First-principles data

PBEsol ΔSCF on r2SCAN+rVV10 geometries predicts that an N atom (bonded to 2 C and Sn, and to Mg of the surface; one of 3 alike) of intact adsorbed Sn(NMe2)4 on clean MgO(100) surface (surface concentration Γ = 0.71 nm⁻²) (remark: its lab check passed, but had no case like this) has a BE(N 1s) relative to E_vac of the surface prior to adsorption (single-line experimental calibration) of 402.90 eV.
r2SCAN meta-GGA gives an O atom (bonded to 1 Ga and 2 Zn; 3.20 Å from the defect) at interstitial H (charge -1; as a hydroxyl; nearest metals Zn at 2.3 Å, Zn at 2.5 Å, Zn at 2.6 Å, Zn at 2.6 Å and Ga at 2.8 Å) in amorphous Ga-Zn oxide (Ga:Zn = 1:1) (remark: not checked against measurements; a learned potential made the glass; metals trap two of the electrons; without the cell's charged background, about 0.2 eV higher per unit of positive charge; with the core hole its sign may differ) an initial-state oxygen 1s core-electron binding energy minus its mean value in the film without defects of -0.23 eV and a ΔE_B(O 1s, initial state) with respect to the same site in the defect-free cell of 0.08 eV.
RPBE on r2SCAN geometries predicts that Be migration by the interstitial mechanism in TaB2 [P6/mmm] (remark: not checked against measurements) has a migration barrier in all three dimensions of 2.18 eV, a solution energy at the highest saddle point, relative to bulk Be of 6.71 eV, a ΔE (true interstitial − most stable form, on a host atom's site) of 1.57 eV and an activation energy for migration as a true interstitial, with no stop on a host atom's site of 0.62 eV.
RPBE-D3//r2SCAN+rVV10 gives SiMe3Cl adsorbed on GaN(0001), with H on three in four of the top Ga atoms (coverage 0.95 per nm², reacted: split into SiC3H9 (on H) and Cl (on Ga), 1 Si-Cl bond opened) (remark: not checked against measurements; the slab has an unscreened polarization field; other products may be lower) a reaction energy for chemisorption from the gas, with reaction at the surface (negative = exothermic) of -1.15 eV.
r2SCAN meta-GGA predicts that one bromine atom introduced into the amorphous Ta₃₆Si₁₄N₅₀ structure (in one cell, at the most stable site, with nearby atoms Ta 2.74, N 2.83, Si 2.86, Ta 2.88, N 2.94, Ta 2.95, N 3.00, Ta 3.06, Ta 3.14, Ta 3.46 Å away) (remark: a most stable site has a host atom moved to another place, and a lower one may have been missed; a learned potential made the glass) has a net Bader charge of the bromine atom of -0.64 e, an estimated partial volume per Br atom of 2.6 Å3 and a max. displacement u_max of the host atoms (reached by Si) of 2.00 Å.
ωB97M-V/SMD//B3LYP-D4 gives the first reaction intermediate formed when the HF₂⁻ ion cleaves the Si-Ge bond of Si(GeH₃)(OH)₂-GeH₃ (a model cluster for SiGe) in aqueous solution (4 further explicit waters, etchant at 1 mol/L, associative path; at this point: adduct) a Si-Ge WBO (bond to leaving group) of 0.75, a net atomic charge of the silicon centre from intrinsic atomic orbitals of 1.29 e, an IAO atomic charge on the departing Ge atom of 0.01 e and a WBI(Si–F, new bond) of 0.41.
DD-r2SCAN gives an interstitial H atom (Hᵢ) in cubic scandia (net magnetization 1 μB (q = 0), 0 μB (q = -1)) (remark: one charge is never the lowest (negative U); such values missed their lab check) an emission FWHM at 0 K for electron capture in charge state 0 of 0.70 eV and a PL FWHM (0 K, hole capture, initial charge -1) of 0.63 eV.
RPBE//r2SCAN+rVV10 predicts that the reaction O-H* + TiCl4 → O-TiCl3* + HCl (first ligand exchange) on Ge(100)-(2×1), with one OH and one H on each dimer, and every OH on the same side of the row (1.28 nm² cell) (remark: r2SCAN+rVV10 missed its lab check on barriers) has a barrier height referenced to the adsorbed state of 0.63 eV, a transition-state energy relative to the separated reactants of 0.83 eV, a reverse reaction barrier relative to the adsorbed product state of 0.42 eV and an overall kinetic barrier for reaction and desorption (largest cumulative climb between any state and a later one) of 0.83 eV.
HISS gives the vacancy–Sn complex (V_In–Sn_Ga) in InGaZnO₄ (IGZO) [P2/m, no. 10] (ordered-cation cell, In site, coordination number 6 (O), d_avg = 2.19 Å, M = 2 μB (q = +2), M = 1 μB (q = +1)) (remark: the same atoms are lower as another defect; such values missed their lab check) a lattice relaxation energy in charge state +2, starting from the relaxed structure of charge state +1 of 1.26 eV, a Huang–Rhys S of the final charge state +2 after a vertical transition at the geometry of charge state +1 of 39, a ħω_eff, charge state q = +2, along the +2/+1 configuration coordinate of 28 meV, a lattice relaxation energy in charge state +1, starting from the relaxed structure of charge state +2 of 1.36 eV, a Huang–Rhys S of the final charge state +1 after a vertical transition at the geometry of charge state +2 of 37 and a ħω_eff, charge state q = +1, along the +2/+1 configuration coordinate of 33 meV.
LAK on r2SCAN geometries predicts that an In atom (neighbours O at 2.03, 2.10, 2.30 and 2.44 Å; nearest metal In at 2.99 Å; 1.72 Å from the defect) with the most spin in its sphere at an O vacancy with one H 2.1 Å away (charge 0; as H on metal; the missing O was bonded to 2 In, 1 Ga and 1 Zn; the metals nearest to the vacant site are In at 1.7 Å, In at 1.8 Å, Ga at 2.5 Å, Zn at 2.6 Å and Zn at 3.2 Å) in amorphous In-Ga-Zn oxide (In:Ga:Zn = 2:1:3) (remark: a learned potential made the glass; this form is never the stable one in HSE06) has a spin-up minus spin-down s-electron count in the atomic PAW sphere of 0.075 electrons, a p-electron spin moment of the atom within its PAW sphere of 0.097 electrons and a l = 2 spin population in the atom's PAW augmentation sphere of 0.010 electrons.
rev-vdW-DF2 predicts that solid C10H16N2S4Te (SMILES S=C(S[Te]SC(=S)N1CCCC1)N1CCCC1) (molecular solid, space group: P21/c, formula units per primitive cell: 4) (remark: this method missed its lab check on differences between like compounds; this functional's sublimation energies depend on the pseudopotentials) has a static-lattice sublimation energy of 181.0 kJ/mol, a latent heat of sublimation at 298 K, estimated by subtracting 2RT from the static energy of 176.0 kJ/mol, a crystal dissociation energy into unrelaxed monomers of 186.8 kJ/mol and a single-molecule energy change on optimisation in vacuo from the solid-state geometry of -5.8 kJ/mol.
PW6B95-D3(BJ)//ωB97X-D3(BJ) predicts that the gas-phase protolysis Zr(CH3O)Cl3 + CH3OH → Zr(CH3O)2Cl2 + HCl (remark: the same calculation in ωB97M-V missed its lab check on activation energies; the saddle lies below the separated products) has a H(TS) − H(separated reactants) at 298 K on the singlet (S = 0) surface of 8.7 kJ/mol.
r2SCAN+rVV10 on rev-vdW-DF2 geometries gives an ordered monolayer of the amine C12H27N (R-NH2 → RNH2*, R = dodecyl) on pristine AlN(10-10) (2.59 molecules per square nanometre, with 2 in the computational cell) (remark: not checked against measurements; protons moved, so the layer isn't quite the equation's product) a monolayer formation energy per molecule from the uncoated substrate and the vapor (negative values favorable) of -3.55 eV.
collision-limit rate theory on CCSD(T)//ωB97X-D3(BJ) gives the gas-phase reaction InCl₂F + HF → InClF₂ + HCl (remark: the same calculation in ωB97M-V missed its lab check on rates; no saddle was found, and the real rate may be far lower) a base-10 logarithm of an upper limit to the limiting high-pressure rate constant k_∞ in cm³ molecule⁻¹ s⁻¹ at 100 °C of -17.4, a base-10 logarithm of an upper limit to the limiting high-pressure rate constant k_∞ in cm³ molecule⁻¹ s⁻¹ at 200 °C of -15.6, a base-10 logarithm of an upper limit to the limiting high-pressure rate constant k_∞ in cm³ molecule⁻¹ s⁻¹ at 300 °C of -14.4 and a base-10 logarithm of an upper limit to the limiting high-pressure rate constant k_∞ in cm³ molecule⁻¹ s⁻¹ at 400 °C of -13.6.
DFT (PBEsol) gives magnesium-doped BeO, hexagonal BN-like polymorph with planarity enforced, 50% cation-site doping (no applied stress, one SQS realization with cell contents Be₂₄Mg₂₄O₄₈) (remark: not checked against measurements) a relative energy with respect to the wurtzite phase of 149.1 meV per formula unit.
HSE06-D3(BJ)//r2SCAN+rVV10 predicts that the etch step (*O)SiF3 + HF(g) + NH3(g) → *OH + NH3(g) + SiF4(g) (HF breaking the last Si-O back bond, with NH3 as the proton's relay; once the site has reacted with 2 HF) on SiO₂(101) (α-cristobalite) with a surface hydroxyl density of 4.9 nm⁻² in the form of single silanols (surface area of 1.63 nm² per cell) (remark: not checked against measurements; a proton is already shared or passed in the adsorbed state) has a co-adsorption energy of both molecules before reaction (negative if bound) of -1.75 eV.
RPBE//rev-vdW-DF2 predicts that the decomposition of Rh(C₂H₄)₂* to Rh(C₂H₄)* + C₂H₄* on Al(CH₃)-covered Al/Rh-terminated RhAl(110) at 4.0 Al(CH₃)/nm² (in-plane cell area 1.01 nm²) (remark: this method puts whole depositions too far uphill; an adsorbed state may be short-lived; the layer rearranges into a lower form than its reference) has a reaction energy for separately adsorbed reactants and products of -1.02 eV.
r2SCAN meta-GGA predicts that Fe interstitial in hydrogenated amorphous silicon nitride (a-SiN:H, 20 at.% H) (charge state -1, ground-state site in each structural model, averaged over models) (remark: this method missed its lab check; the glass is a bond-switching model) has a minimum interatomic distance to Fe of 1.66 Å.
RPBE on r2SCAN+rVV10 geometries gives a zero-bias junction of FE ZrO₂(001) (Pca2_1) with Ti-terminated TiN(111) on both sides (8 cation monolayers, rocksalt TiN epitaxially strained to the ferroelectric, atomically sharp interfaces, monodomain, P referenced to the Fm-3m fluorite phase) (remark: the same calculation in HSE06 missed its lab check; a band edge is near the Fermi level in r2SCAN+rVV10, so carriers may spill into the film; electrons in the film probably pin an interface's barrier) a Φ_n (P pointing toward the interface) of 0.23 eV.
DD-r2SCAN gives an O vacancy (V_O) in ceria (cerium dioxide) (net magnetization 1 μB (q = +1), 2 μB (q = 0)) (remark: a real capture probably passes through an excited state; from an extrapolated curve; such barriers missed their lab check, and real ones can be far lower) a classical e⁻ capture barrier (CCD curve crossing, q_initial = +1) of 0.00 eV and a Marcus barrier height for electron trapping at the defect with charge +1 of 0.00 eV.
LAK on r2SCAN geometries gives a Zn atom (bonded to 5 O; 2.47 Å from the defect) at an O vacancy (charge 0; the missing O was bonded to 1 Ga and 2 Zn; nearest metals Ga at 1.5 Å, Zn at 1.6 Å, Zn at 2.5 Å, Ga at 3.2 Å and Ga at 3.5 Å) in Ga-Zn-O in the amorphous phase (Ga:Zn at. ratio 5:1) (remark: such values missed their lab check; a learned potential made the glass) a ⁶⁷Zn C_Q of 29.0 MHz.
r2SCAN meta-GGA gives P on C's site next to vanadium (V, which isn't a vacancy) on Si's site in 4H-SiC [P63mc] (4H polytype, charge 0, C3v symmetry, atom: the defect's P, with 3 Si and 1 V as neighbours) an Einstein frequency along the stiffest axis (all other atoms fixed) of 460 cm^-1, an Einstein wavenumber along the intermediate principal axis (all other atoms fixed) of 458 cm^-1 and a lowest principal Einstein frequency of the atom with the rest of the lattice held fixed of 442 cm^-1.
LC-ωPBE-D3(BJ)/SMD//B3LYP-D4 predicts that aqueous Ga-N scission with H₂SO₄ as the etching species (Ga(OH)₂(H₂O)-NHGa(OH)₂(H₂O) cluster for GaN) (3 extra explicit H2O, [preassociated etchant] = 1 M, via initial coordination of the entering group to the metal) (remark: this method missed its lab check; the metal has fewer neighbors than in many solids, so may react far more easily than its film; the metal may hold too few waters; ωB97M-V's barriers on metals are below measured ones; forms with a further bridge, which can be much lower, were left out) has an activation free energy at 25 °C (largest rise from the reactants or any earlier minimum) of 76.6 kJ/mol and a base-10 logarithm of the per-bond Eyring rate in s⁻¹ at 25 °C and a pre-associated etchant concentration of 1 mol L⁻¹ of -0.6.
RPBE-D3//r2SCAN+rVV10 predicts that NO adsorbed on bare hexagonal La2O3(0001) (coverage 0.83 per nm², intact) (remark: not checked against measurements) has an E_ads (negative for stable adsorption) of -0.23 eV.
r2SCAN meta-GGA predicts that an O atom (bonded to 1 In and 2 Ga; 3.89 Å from the defect) at interstitial H (charge -1; as H on metal; nearest metals In at 1.7 Å, Ga at 2.7 Å, In at 2.8 Å, Ga at 2.8 Å and Ga at 3.4 Å) in In-Ga-O in the amorphous phase (In:Ga at. ratio 1:1) (remark: not checked against measurements; a learned potential made the glass; usually not the lowest form at this charge; without the cell's charged background, about 0.2 eV higher per unit of positive charge; with the core hole its sign may differ) has an initial-state oxygen 1s core-electron binding energy minus its mean value in the film without defects of 0.56 eV and a ΔE_B(O 1s, initial state) with respect to the same site in the defect-free cell of 0.12 eV.
ωB97X-D3(BJ) gives the gas-phase protonolysis TS for SiH(CH₃)₂(OCH₃) + CH₃OH → SiH(CH₃)(OCH₃)₂ + CH₄ (singlet PES) an incipient H–C bond distance of 1.54 Å and a Mayer bond order of the forming H-C bond of 0.32.
optB88-vdW//rev-vdW-DF2 gives the reaction Ir(CH2CHCH2)3* → Ir(CH2CHCH2)2* + CH2CHCH2* on Ir(211) precovered with 7.7 O per nm² (1.82 nm² cell) (remark: the same calculation in rev-vdW-DF2 missed its lab check on clean surfaces' barriers) an activation energy from the adsorbed reactant of 1.06 eV and an apparent activation barrier, referenced to the gas-phase reactant of -1.32 eV.
r2SCAN+rVV10 predicts that an O3≡Ge• dangling bond near the GeO₂/Ge(110) interface (2.0 Å into the amorphous GeO2 from interface 2, total charge 0, reaction: Ge• + H2 → Ge-H + H) (remark: one path at one site in one model; an end point may not be fully relaxed; not checked against measurements) has an energy of the initial state with respect to the neutral dangling bond plus free H₂ of -0.14 eV, an energy of the transition state with respect to the neutral dangling bond plus free H₂ of 1.07 eV and a reaction energy at infinite separation of reactants and products of 1.23 eV.
LDA on rescaled PBEsol geometries predicts that the step running along the [1-11] direction on the (110) facet of WSi₂ (tungsten disilicide) (C11b-type, bulk-terminated one-layer-high step, vicinal (4 3 -1), terrace width 13.7 Å, third most stable edge termination in PBEsol at mid-range chemical potentials, lowest-CN atom W (CN = 5), Si-deficient by 1 atom per step period) (remark: the same calculation in r2SCAN+rVV10 missed its lab check) has an E_step per period (μ halfway between the pure-element limits) of 1962 meV, a formation energy per unit length of step edge (chemical potentials centered between the pure-element bounds) of 435.7 meV/Å, a formation energy per step period at the chemical potential of elemental tungsten of 1638 meV and a formation energy per step period at the chemical potential of elemental silicon of 2286 meV.
r2SCAN meta-GGA predicts that V_O near the a-HfO₂/a-SiO₂ interface, model 2 (1.2 Å into the amorphous SiO2 from interface 1, total charge 0, reaction: Si-Si + H2 → Si-H + H-Si) (remark: one path at one site in one model; an end point may not be fully relaxed; may include a change elsewhere in the stack; not checked against measurements) has an E_a (forward) of 2.43 eV.
r2SCAN ΔSCF predicts that an added Si atom (bonded to 4 O at 1.70 to 1.94 Å; 2.8 Å into the monoclinic HfO2(010) from the electrode's outer plane) at Si on Hf's site (2.8 Å into the monoclinic HfO2(010) from the electrode's outer plane) in a stack of m-HfO₂(010) clad between W(110) electrode layers (remark: atoms' shifts narrowly missed their lab check; one small model of the interface; includes a wider rearrangement of the stack; atoms move off their sites; the oxide's binding energies are probably too high) has a Si 2p XPS peak position in binding energy (E_F = 0, calibrated to one measured peak) of 102.05 eV.
r2SCAN + Landauer transport predicts that the Σ5 (210)[001] symmetric tilt GB in CsCl-type NiAl with Ti on Al sites (areal solute density 2.73 atoms/nm²) (remark: this method missed its lab check on pure metals' clean boundaries; may not be converged) has an added area-specific resistance vs. the undoped boundary of 0.178 fΩ m², a specific resistance of 0.996 fΩ m², an average electron reflection coefficient of 50.3 % and a Landauer G/A of 0.5056 ×10¹⁵ S/m².